With HSE06 ΔSCF on r2SCAN geometries, we obtain for a P–P defect pair (P(Ge)–P(Si)) in zinc-blende SiGe (an ordered alloy, charge 0, atom: P with 3 Si at 2.24 to 2.26 Å, part of the defect) (remark: such values missed their lab check, which had only other elements; one k-point can split like atoms by about 0.3 eV) a P 2p core-level shift with respect to P_Ge in the +1 charge state of -1.72 eV.

With DD-PBE0 on HSE06 geometries, we obtain for a B–B defect pair (B(C)–B(C)) in 4H-silicon carbide (4H polytype, charge +1, spin 1/2, on the quasi-cubic site of C and the quasi-cubic site of C, about C1 symmetry) (remark: probably depends on the cell's size) a total spin-up minus spin-down population of the B atoms of 0.21 electrons, a total spin-up minus spin-down population of the C atoms of 0.67 electrons and a total spin-up minus spin-down population of the Si atoms of 0.12 electrons.

With transition-state theory on optB88-vdW//r2SCAN+rVV10, we obtain for the reaction O-H* + MoOF4 → O-MoOF3* + HF on amorphous TiO2 with 4.1 OH per nm² (1.46 nm² cell, gas at 10 Pa) (remark: r2SCAN+rVV10 missed its lab check on sticking probabilities; one patch of a glass that a learned potential made) a log₁₀ of the net reaction rate per surface site (s⁻¹) at 150 °C, side reactions ignored of 4.3, a log₁₀ of the net reaction rate per surface site (s⁻¹) at 250 °C, side reactions ignored of 4.2, a log₁₀ of the net reaction rate per surface site (s⁻¹) at 350 °C, side reactions ignored of 3.8 and a log₁₀ of the net reaction rate per surface site (s⁻¹) at 450 °C, side reactions ignored of 3.3.

Calculations on gaseous BH3(SMe2) with PBE0-D3(BJ) yield a molecular dipole of 4.60 D, an energy of the highest-lying occupied molecular orbital of -7.82 eV, a computed E_LUMO − E_HOMO of 7.46 eV, a zero-point vibrational energy of 281.6 kJ/mol, a standard-state entropy at 298 K of 328 J/(mol K) and a harmonic wavenumber of the most intense infrared absorption of 2517 1/cm.

Calculations on AlN with dual cation substitution by Zn (4.17%) and Hf (4.17%) in the layered-hexagonal (h-BN-type) phase, layers held planar (stress-free, one quasi-random Al44Zn2Hf2N48 cell) with r2SCAN+rVV10 (remark: not checked against measurements) yield an energy relative to the wurtzite phase of 203.6 meV per formula unit.

Calculations on the reaction Mo(CO)3(cht·H)* + H2 → MoH(CO)3* + cht·H2 on amorphous SiO2 with 4.1 OH per nm², carrying the product of O-H* + Mo(cht)(CO)3 → O-Mo(CO)3(cht·H)* (1.45 nm² cell, gas at 10 Pa) with transition-state theory on rev-vdW-DF2//r2SCAN+rVV10 (remark: not checked against measurements; one patch of a glass that a learned potential made; the slab has a lower form) yield a log₁₀ of the net reaction rate per surface site (s⁻¹) at 150 °C, side reactions ignored of -10.6, a log₁₀ of the net reaction rate per surface site (s⁻¹) at 250 °C, side reactions ignored of -8.1, a log₁₀ of the net reaction rate per surface site (s⁻¹) at 350 °C, side reactions ignored of -6.5 and a log₁₀ of the net reaction rate per surface site (s⁻¹) at 450 °C, side reactions ignored of -5.3.

With PBEsol ΔSCF on r2SCAN geometries, we obtain for a Ge–Cl defect pair (Ge(Si)–Cl(i)) in silicon (charge +1, atom: Cl with 2 Si at 2.14 Å, part of the defect) (remark: such values missed their lab check, which had only other elements; one k-point can split like atoms by about 0.3 eV) a Cl 2p core-level binding energy shift relative to interstitial Cl in charge state +1 of -0.01 eV.

Calculations on a Ga atom (bonded to 4 O; 2.75 Å from the defect) at interstitial H (charge -1; as a hydroxyl; nearest metals In at 2.6 Å, Zn at 2.6 Å, Ga at 2.7 Å, Ga at 2.8 Å and In at 3.0 Å) in amorphous InGaZnO4 with HSE06 on r2SCAN geometries (remark: such values missed their lab check; a learned potential made the glass; metals trap two of the electrons, and in HSE06 such forms are almost never as stable as charge +1; includes a lasting rearrangement of the glass) yield a C_Q(⁷¹Ga) of 13.2 MHz.

With PBEsol + defect scattering theory, we obtain for B on the Si site in niobium disilicide [P6_222] (remark: not checked against measurements) an isotropic average of the dilute-limit defect resistivity per at.% of 4.79 μΩ cm per at.%.

Calculations on a gain peak (mostly the O-H stretch of OH bonded to two Zr; the lower in wavenumber of 2 such) in the infrared difference spectrum (after less before, reacting groups only, field normal to the surface, 20 cm-1 line width) of the step O-H* + HfCl4 → O-HfCl3* + HCl on hydroxylated m-ZrO2(-111) with 4.5 bridging OH/nm² (1.3 nm² cell) with r2SCAN+rVV10 (remark: such values missed their lab check in r2SCAN+rVV10; the product may have lower forms) yield a harmonic vibrational wavenumber ν̃ of 3711 1/cm.

Calculations on decomposition of surface-bound Mo(CH3C(O)CHC(CH2)O) to adsorbed Mo and adsorbed CH3C(O)CHC(CH2)O on molybdenum (321) with RPBE//rev-vdW-DF2 (remark: this method puts whole depositions too far uphill) yield a reaction energy for separately adsorbed reactants and products of -0.13 eV.

With RPBE//r2SCAN+rVV10, we obtain for the reaction Hf(acac)4* → Hf vacancy + Hf(acac)4(g) at a top Hf atom (originally bonded to 5 F and 1 O) on non-crystalline HfO2 with 6.7 F atoms per square nanometre (1.19 nm² cell) (remark: not checked against measurements; a state may be metastable; crowded by its periodic images; one patch of a glass that a learned potential made; the surface is metastable, as it has a lower form) an energy change on desorption of the etch product of -0.81 eV.

Calculations on the gas-phase reaction cyclo[CH(CH2CH3)CH2CH2CH2CH2] → cyclo[CH2CH2CH2CH2CH] + C2H5 with r2SCAN+rVV10//PBE0-D3(BJ) yield a reaction enthalpy ΔrH at T = 298 K of 311.6 kJ/mol.

With PBE0-D3(BJ) on a saddle from the learned potential OrbMol-v2, we obtain for the gas-phase oxidative addition Ir(EtCp) + H2 → IrH2(EtCp) (remark: not checked against measurements; DFT didn't confirm this saddle; strong spin-orbit coupling is left out) a transition-state electronic energy relative to the separated reactants (triplet path) of 5.9 kJ/mol.

Calculations on diffusion of the Ru self-interstitial along the Σ7 (321)[-111] symmetric tilt grain boundary in CsCl-type RuAl with RPBE (remark: not checked against measurements) yield a migration energy along [-111] of 0.36 eV.

Calculations on an O atom (bonded to 1 In and 2 Ga; 2.72 Å from the defect) at an O vacancy (charge 0; the missing O was bonded to 1 In and 2 Ga; nearest metals In at 1.1 Å, Ga at 1.5 Å, Ga at 3.2 Å, Ga at 3.3 Å and Ga at 3.4 Å) in amorphous InGaZnO_x (In/Ga/Zn molar ratio 1/4/1) with r2SCAN meta-GGA (remark: such values missed their lab check; a learned potential made the glass; includes a lasting rearrangement of the glass) yield a C_Q(¹⁷O) of 5.84 MHz and an EFG tensor asymmetry of 0.45.

With ωB97M-V//PBE0-D3(BJ), we obtain for gaseous Mo(iPrCp)2H2 a spin multiplicity of the lowest-energy spin state of 1.

Calculations on substitutional N on the O site in amorphous In-Ga-O (In:Ga = 2:1) (at an O site originally bonded to Ga at 1.90 Å, In at 2.03 Å, In at 2.18 Å, Fermi level at the conduction band minimum, against ½N2 and ½O2) with DD-PBE0 (remark: a learned potential made the glass; not checked against measurements, and a related check on crystals missed; one site in one model) yield a formation energy of the defect in the +1 charge state of 5.23 eV and a formation energy of the defect in the -1 charge state of 4.37 eV.

Calculations on P at the W Σ3 (111) symmetric tilt GB with [1-10] tilt axis (bcc) (one solute atom per 0.70 nm²) with GGA-PBEsol (remark: the same calculation in r2SCAN missed its lab check) yield a solute segregation energy to the lowest-energy site from a substitutional site in bulk W (negative if bound) of -2.50 eV.

With rev-vdW-DF2//r2SCAN+rVV10, we obtain for the removal of one surface atom as GaCl3(g) on slab of GaN(0001) passivated with OH on ¾ of its uppermost Ga atoms and H2O on the remaining ¼, at an added HCl coverage of 7.6 per nm² (1.05 nm² cell) (remark: not checked against measurements; a rebuilt layer, which a real surface needn't reach; an upper bound; the polar slab has an unscreened field; the starting surface has a lower form) a minimum removal energy over the sites sampled, any ligands coming from the surface of 1.41 eV.

Calculations on AlHCl* dissociation to AlH* + Cl* at the (111) surface of iridium with r2SCAN+rVV10//rev-vdW-DF2 (remark: this method puts whole depositions too far uphill; a bond is so stretched that an adsorbate may be little more than its pieces) yield a reaction energy for separately adsorbed reactants and products of 1.17 eV.

With ωB97M-V//ωB97X-D3(BJ), we obtain for the gas-phase dissociative ionization e⁻ + VEtCl3 → VCl3 + C2H5⁺ + 2 e⁻ (remark: not checked against measurements) a thermochemical onset at 0 K of 9.58 eV.

With transition-state theory on rev-vdW-DF2//r2SCAN+rVV10, we obtain for the reaction [C2F3O2]* + HfCl4 → Cl* + [C2F3O2]HfCl3* at a full inhibitor layer of CF3COOH (bound by CF3COOH → C2O2F3* + ½ H2; 6.3 per nm²) on clean Ru(0001) (1.57 nm² cell, gas at 10 Pa) (remark: not checked against measurements; a higher saddle may lie on the way; from a constrained structure, not a true saddle; with estimated vibrations) an activation energy for reaction out of the adsorbed state from the Arrhenius equation at 250 °C of 2.30 eV, a lg(k/s⁻¹) for the reaction starting from the adsorbed state, 250 °C of -10.2, a log10(k_−1/s⁻¹) for the reverse step at 250 °C of -9.4 and a log10 of the reactive sticking coefficient at 250 °C of -25.2.

Calculations on the polar dissociation of an isolated ReO2F molecule to ReO2⁺ and F⁻ by electron impact with CCSD(T)//ωB97X-D3(BJ) (remark: not checked against measurements; some of this molecule's thresholds have a large triples correction; a ground state's spin is unsure) yield a thermochemical onset at 0 K of 11.87 eV.